According to r²SCAN, a two-dimensional (2D) nanosheet of GeBi2Te4 has an electron affinity of 4.14 eV.

According to HSE06, a two-dimensional (2D) nanosheet of MoS2 has an electron affinity of 3.91 eV.

At the PBE level, a two-dimensional (2D) nanosheet of BiSbSeTe2 (remark: doubtful) shows an electron affinity of 4.32 eV.

At the HSEsol level, a two-dimensional (2D) nanosheet of WSSe (remark: doubtful) shows an electron affinity of 3.13 eV.

According to PBE0@PBE, a two-dimensional (2D) nanosheet of Hf3ZrSe8 (under an in-plane biaxial strain of +0.75%) has an electron affinity of 4.30 eV.

At the PBE level, a sheet of Mo2S3Se (remark: doubtful) shows an electron affinity of 4.01 eV.

According to r²SCAN, a two-dimensional (2D) nanosheet of InGaSe2 (remark: doubtful) has an electron affinity of 4.35 eV.

At the PW91 level, a two-dimensional (2D) nanosheet of GeSe (under an in-plane biaxial strain of +0.75%) shows an electron affinity of 3.51 eV.

At the HSE06 level, a sheet of SnO2 shows an electron affinity of 5.17 eV.

At the LAK level, a two-dimensional (2D) nanosheet of ScAlO3 (remark: doubtful) shows an electron affinity of 5.45 eV.

At the TPSS level, a two-dimensional (2D) nanosheet of LuNbN2Br2 (remark: doubtful) shows an electron affinity of 5.86 eV.

At the HSE06 level, a sheet of SnGeSe2 (-1% uniaxial strain along a shortest lattice vector) (remark: doubtful) shows an electron affinity of 3.63 eV.